[PBEsol (partly with r2SCAN force constants) + T-matrix and Boltzmann transport] bixbyite In2O3 in Ia-3, vacancy on O's site, charge +2, no free-carrier scattering, 1e20 defects/cm³ (remark: the same calculation in r2SCAN missed its lab check on dopants that give free carriers; the defect's scattering is probably a little low; the change in the bonds probably reaches beyond the atoms calculated; a lower structure may have been missed; this charge state may not be the stable one): lattice thermal conductivity at 200 K = 17.7 W/(m K), lattice thermal conductivity at 400 K = 8.32 W/(m K), lattice thermal conductivity at 600 K = 5.70 W/(m K)
[B2GP-PLYP-D3(BJ)//ωB97X-D3(BJ)] gas-phase dissociative ionization e⁻ + IrMe(CO)3 → Ir(CO)3 + CH3⁺ + 2 e⁻ (remark: not checked against measurements): thermochemical threshold energy at 0 K = 12.60 eV
[r2SCAN+rVV10 on rescaled rev-vdW-DF2 geometries] CoAl(110) slab with one W atom substituted at the Al site 4.1 Å below its Al/Co-terminated surface (remark: the same calculation in rev-vdW-DF2 missed its lab check on pure metals; the slab may have a lower magnetic state): substitution energy (W taken from solid W, Al returned to solid Al) = 1.86 eV
[scalar-relativistic PBE0] two-atom system of uncharged Mg and Pd in free space, lowest electronic state found, relative to the separated-atom limit (remark: not checked against measurements): interaction energy (0.2 Å apart) = 10059.3 eV, interaction energy (0.25 Å apart) = 6170.3 eV, interaction energy (0.3 Å apart) = 4043.6 eV, interaction energy (0.35 Å apart) = 2807.0 eV, interaction energy (0.4 Å apart) = 2017.0 eV, interaction energy (0.45 Å apart) = 1455.1 eV